{"formula": "Hf₅SnN₈", "sg": "R3̄m", "xc": "MACE-MPA-0 (machine-learned potential)", "lowest optical phonon at the zone centre (negative if imaginary) [cm⁻¹]": 26.95}